Computed values

Compound, Symmetry, Case, Functional, Remark, Result
aqueous [MoO2(C6H5O2)2], -, "octahedral, singlet, ligand bound by 2 phenolic O and 2 phenolic OH, protonated at coordinated phenolic O ×2; ligand, in any protonation state: catecholate", B3LYP-D4/C-PCM with 12 explicit outer waters, -, mean bond length from Mo to the ligand's phenolic O 1.962 Å; mean bond length from Mo to the ligand's phenolic OH 2.335 Å; mean bond length from Mo to oxo 1.704 Å; number of hydrogen bonds donated to the outer waters 2; number of hydrogen bonds accepted from the outer waters 3
CH3O on Si-terminated NbSi2(10-12), -, -, rev-vdW-DF2, -, net Bader charge on the adsorbate -0.79 e; work function change on adsorption (one adsorbate per 1.53 nm²) -0.45 eV; highest harmonic wavenumber of the adsorbate 3036 cm-1
ordered Ga0.125Al0.875N, "Cm, No. 8", "Sn substitutional on Al (Sn_Al), ordered-alloy cell, site 4b, N coordination number 4, mean interatomic distance to these N atoms 1.89 Å", r2SCAN, this charge state isn't settled, "distance from the Sn atom to its nearest neighbour, N (charge 0) 2.10 Å; displacement of the Sn atom from the lattice site (charge 0) 0.15 Å; distance from the Sn atom to its nearest neighbour, N (charge -1) 2.14 Å; displacement of the Sn atom from the lattice site (charge -1) 0.11 Å"
diamond cubic Si, Fd-3m, interstitial Al, r2SCAN, the spin is unsure; a lower state may be missing, "unpaired electrons (charge +2) 1; unpaired electrons (charge +1) 0.0; local moment on the Al atom (charge +2, in its PAW sphere) 0.14 μB"
V_O–H complex with a single H in low-density a-InGaZnO4 (density 5.24 g/cm³), -, mean over 3 sites with 1 In + 1 Ga + 1 Zn around the site, HSE06, a learned potential made the glass; not checked against measurements, "reaction energy per H of filling the vacancy from H2 gas (negative if favourable) (charge 0 when empty and +1 when filled, Fermi level at the conduction band minimum) 0.08 eV"
"a rearranged form of bare monoclinic HfO2(001), after replacing 8.5 O per nm² by 2 F each", -, 1.05 nm² cell, r2SCAN+rVV10, "a rebuilt layer, which a real surface needn't reach; from a provisional projection", mean ICOHP of the intact back bonds to O before the modification (surface Hf bonded to 4 F of the added atoms) -4.25 eV; mean ICOHP of the intact back bonds to O after the modification (surface Hf bonded to 4 F of the added atoms) -4.19 eV
CH3N(CH2)CH2 on Mo(110), -, -, r2SCAN+rVV10//rev-vdW-DF2, the same calculation in rev-vdW-DF2 missed its lab check, "formation energy (against CH4(g), NH3(g) and H2(g)) 1.81 eV"
"hydroxylated α-Al2O3(0001), with 15.3 bridging OH per nm²", -, "F atom (bonded to W; accepting an H bond from O; one of 4 alike) of intact adsorbed WOF4, coverage 0.73 per nm²", r2SCAN ΔSCF on r2SCAN+rVV10 geometries, "its lab check passed, but had no case like this; less sure, as electrons probably drifted into a level that the hole pulls down", "core-level F 1s binding energy (from the vacuum level of the adsorbate-free surface, calibrated to one measured line) 690.87 eV"
HF-mediated Si–Ge bond scission in the SiGe model cluster SiH(GeH3)2-GeH3 in water, -, "extra explicit waters: 3, etchant: 1 M, mechanism: associative", LC-ωPBE-D3(BJ)/SMD//B3LYP-D4, this method missed its lab check; the change with temperature is unreliable; ωB97M-V's barriers for Ge and SiGe are far above those from measured etch rates, "log10 of the Eyring rate per bond in s⁻¹ (80 °C, 1 mol/L of etchant) -6.7"
the aqueous cleavage of the Si-Br bond of Si(SiH3)3-Br (a cluster model of silicon after a halogen's etch) by HF, -, "2 further explicit waters, etchant at 1 mol/L, associative path", r2SCAN-D4/SMD//B3LYP-D4, this method missed its lab check; the change with temperature is unreliable, "log10 of the Eyring rate per bond in s⁻¹ (80 °C, 1 mol/L of etchant) 4.6"
ZnCl_ads + H_ads → Zn_ads + HCl_ads on the (111) surface of nickel, -, -, RPBE//rev-vdW-DF2, no saddle was found on the path; the top lies below the separated reactants or products, energy of the proposed path's top above the separately adsorbed reactants 1.56 eV
monoclinic HfO2(010) between TiN(001) electrodes with 7.5 more O per nm², -, model's 8 Ti atoms bonded to five N and one O in the electrode in a stack, PBEsol on r2SCAN geometries, atoms' shifts narrowly missed their lab check; one small model of the interface, mean initial-state Ti 2p binding-energy shift (relative to the mean line inside the electrode) 0.33 eV; lowest initial-state Ti 2p binding-energy shift (relative to the mean line inside the electrode) 0.02 eV; highest initial-state Ti 2p binding-energy shift (relative to the mean line inside the electrode) 0.66 eV
H in place of O at the 180° domain wall on (010) in polar orthorhombic (Pca21) Hf0.5Zr0.5O2, -, "with the tetragonal pattern kept and the polar layers in register, cations ordered in planes that alternate along c, charge +1, defect at (0.25, 0.75, 0.25) of the non-polar parent's cell, 3-fold O site, one defect per 53 Å² of wall, wall moving with oxygen staying in its cation tetrahedron", LDA on r2SCAN+rVV10 geometries, not checked against measurements, barrier for the same area of wall without the defect 0.080 eV
the gas-phase dissociative electron attachment e⁻ + TaF4(OiPr) → TaF3(OiPr) + F⁻, -, -, B2GP-PLYP-D3(BJ)//ωB97X-D3(BJ), not checked against measurements, thermochemical threshold energy at 0 K 2.76 eV
"antipolar orthorhombic (Pbca) ZrO2 with Ce on 6.25% of the cation sites, with the dopants filling adjacent cation planes in turn, normal to the polar phase's c axis", -, "supercell of Zr30Ce2O64, σ_ij = 0 for all components", r2SCAN+rVV10, not checked against measurements, energy relative to the polar Pca21 phase -11.1 meV per formula unit
tetragonal P42/nmc Hf0.5Zr0.5O2 with Eu substituting 18.8% of the cation sites and charge-compensating vacancies on 4.69% of the O sites, -, "fully relaxed, single Hf13Zr13Eu6O61 SQS", r2SCAN+rVV10, "not checked against measurements; the tetragonal cell is distorted, and is tetragonal only on average; nearer to cubic than to tetragonal", shortest edge of the pseudocubic cell 5.148 Å; middle edge of the pseudocubic cell 5.157 Å; longest edge of the pseudocubic cell 5.159 Å
gas-phase reaction Sr(mmp)2 → Sr(mmp) + mmp, -, mmp: 1-methoxy-2-methyl-2-propoxo, a collision-limit estimate on ωB97M-V//PBE0-D3(BJ), not checked against measurements, log10 of an upper bound on the high-pressure rate constant in s⁻¹ (200 °C) -28.3; log10 of an upper bound on the high-pressure rate constant in s⁻¹ (300 °C) -19.7; log10 of an upper bound on the high-pressure rate constant in s⁻¹ (400 °C) -13.7
an NbOI2-type monolayer of NbOI2, -, "at -2% biaxial strain, relaxed from a polar start", r2SCAN, not checked against measurements; it has no polar well, valence band maximum relative to the vacuum above -5.486 eV; conduction band minimum relative to the vacuum above -4.492 eV
wurtzite Al0.75Sc0.25N alloyed with La at 16.7% of the cation sites, -, "single-domain (0001) epitaxial film, +3% biaxial strain, alloy modeled by one Al28Sc12La8N48 SQS", LDA, not checked against measurements, elastic constant C11 203 GPa; elastic constant C12 120 GPa; elastic constant C13 117 GPa; elastic constant C33 152 GPa; elastic constant C44 80 GPa
otherwise H-covered diamond(001)-2×1, -, "reaction H(g) + CH3* → CH2* + H2(g) (abstraction by a radical) at a surface C atom, H on an adjacent C, 1.01 nm² surface cell", r2SCAN+rVV10, -, H-H distance at the transition state (a bond that the reaction forms) 0.95 Å; C-H distance at the transition state (a bond that the reaction breaks) 1.33 Å; lower bound on the transition state's imaginary frequency 1177 cm-1
isolated Ar⁰–K⁰ atom pair, -, "lowest state identified, atoms colliding head-on, vs. initial relative kinetic energy", scalar-relativistic CCSD(T), not checked against measurements, distance of closest approach (at 1 eV) 2.389 Å; distance of closest approach (at 3 eV) 2.079 Å; distance of closest approach (at 10 eV) 1.728 Å; distance of closest approach (at 30 eV) 1.379 Å; distance of closest approach (at 100 eV) 0.991 Å; distance of closest approach (at 300 eV) 0.725 Å
rutile SnO2, "P42/mnm, No. 136", "As substitutional on Sn (As_Sn), net charge +1 e", r2SCAN, -, Bader charge of O (mean over 6 atoms 1.9 Å from the defect's centre) -1.22 e; Bader charge of Sn (mean over 2 atoms 3.2 Å from the defect's centre) 2.57 e; Bader charge of O (mean over 4 atoms 3.6 Å from the defect's centre) -1.28 e; Bader charge of Sn (mean over 3 atoms 3.7 Å from the defect's centre) 2.57 e
"Hf0.5Zr0.5O2:Mg (Pca2₁, 3.12% cation-site substitution, 1.56% of O sites vacant for charge balance)", -, "(111) film biaxially strained by -1%, one Zr16Hf15MgO63 SQS, P reversal in 32 f.u., lowest path found, path unconstrained", r2SCAN+rVV10, -, volume per cation site (at the transition state) 33.70 Å³; calculated band gap (at the transition state) 4.44 eV
reaction 17/4 TaSi2(s) + Ta(N(CH3)2)5(g) → 5/4 Si3N4(s) + 19/4 SiC(s) + 21/4 TaC(s) + 15 H2(g), -, -, RPBE//rev-vdW-DF2, "this method missed its lab check, putting depositions too far uphill", electronic reaction energy -4.20 eV; reaction free energy with each gas at 1 bar (200 °C) -14.70 eV; reaction free energy with each gas at 1 bar (300 °C) -16.21 eV; reaction free energy with each gas at 1 bar (400 °C) -17.75 eV
Ni2Si, "Pnma, No. 62", "Si-on-Ni antisite (Si_Ni), 4c Ni position, closest atom Si at 2.29 Å", PBEsol + dilute-defect thermodynamics, not checked against measurements, effective formation energy at low temperature (stoichiometric crystal) 2.59 eV
ZrNiGa, "P-62m, No. 189", at the r2SCAN equilibrium geometry, r2SCAN+SOC + Boltzmann transport with a constant relaxation time, "the same calculation in r2SCAN missed its lab check on Hall coefficients for a constant mean free path; so anisotropic that a polycrystal's value can lie far from the mean; numerically unsure, as it hardly conducts in one direction", ordinary weak-field Hall coefficient at 295 K (negative if electron-like) (field along a) -1.61 ×10⁻¹⁰ m³/C; ordinary weak-field Hall coefficient at 295 K (negative if electron-like) (field along c) 24.7 ×10⁻¹⁰ m³/C; ordinary weak-field Hall coefficient at 295 K (negative if electron-like) (averaged over directions) 7.18 ×10⁻¹⁰ m³/C
ZnO, -, "Li substitutional on Zn paired with a Zn vacancy (Li_Zn–V_Zn), charge -2, spin 1/2, about C1 symmetry, nucleus: Zn with 4 O at 1.93 to 1.99 Å, 3.48 Å from the atom with the most spin", HSE06, -, quadrupole coupling eQVzz/h of ⁶⁷Zn -9.46 MHz; field-gradient asymmetry η 0.13; net spin on the atom (in its Voronoi cell) -0.001 electrons
Mo(cyclo[CCHCHCHCHCH])(C6H6) adsorbed on Si-terminated Mo3Si(110), -, -, optB88-vdW//rev-vdW-DF2, the same calculation in rev-vdW-DF2 missed its lab check, "formation energy (against Mo(s), CH4(g) and H2(g)) 11.73 eV"
the reaction RuO4(g) + 4 H2(g) → Ru(s) + 4 H2O(g), -, -, rev-vdW-DF2, "this method missed its lab check, putting depositions too far uphill", electronic reaction energy -6.41 eV; reaction free energy with each gas at 1 bar (200 °C) -5.45 eV; reaction free energy with each gas at 1 bar (300 °C) -5.40 eV; reaction free energy with each gas at 1 bar (400 °C) -5.34 eV
"(In, Nb):ZrO2, antipolar orthorhombic Pbca, In/(all cations) = 3.12%, Nb/(all cations) = 3.12%", -, "fully relaxed, single Zr30InNbO64 SQS", r2SCAN, not checked against measurements, energy relative to the polar Pca21 phase -9.7 meV per formula unit
step NH3* + O* → NH2* + OH* on the Al-terminated (001) facet of the θ phase of CuAl2, -, -, rev-vdW-DF2, not checked against measurements, reaction energy (each species adsorbed separately) 0.28 eV
CH3CH(CH3)NCHCH3 adsorbed on the Al/Ni-terminated NiAl(110) surface, -, -, optB88-vdW//rev-vdW-DF2, the same calculation in rev-vdW-DF2 missed its lab check, "adsorption energy (negative if bound) -1.10 eV; formation energy (against CH4(g), NH3(g) and H2(g)) 3.37 eV"